When PtTaS4 [P2/m, no. 10] is calculated with RPBE, the density of states within about 0.2 eV of the Fermi level is 0.573 states/eV per atom. We ran PBE+D3(BJ) on SbVSe4 [P-6m2, no. 187] (biaxial ε_∥ = -2%, (0001) plane) and found that its calculated band gap is 0.0 eV. We ran PBEsol on InGa5N6 [P3m1, no. 156] and found that its calculated smallest direct gap is 0.782 eV. When VNaO2S [P4/mmm, no. 123] is calculated with PET-OMat-S (machine-learned potential), the elastic constant C44 is 44.83 GPa, the Poisson's ratio (Hill average) is 0.236, the longitudinal speed of sound in a polycrystal is 8.047 km/s, the transverse speed of sound in a polycrystal is 4.730 km/s and the elastic Debye temperature is 651.9 K. We ran PBE+D3 on ordered Mg0.375Zn0.625S0.5Se0.5 [Pm, no. 6] (under uniaxial strain of +0.75% in the [010] direction) and found that its hole mass (harmonic mean over directions) is 0.394 m_e. When a sheet of ReWS3Se is calculated with rVV10, the density of states within about 0.2 eV of the Fermi level is 0.539 states/eV per atom. When ordered TiSi0.5Ge0.5 [P2/m, no. 10] is calculated with PET-OMat-S (machine-learned potential), the volume is 15 Å³ per atom. When Pb2ScSbO6 [I4/mmm, no. 139] is calculated with r2SCAN, the lattice constant a is 5.732 Å, the lattice constant c is 8.106 Å, the density is 8.443 g/cm³ and the mean distance to the nearest neighbour is 2.163 Å.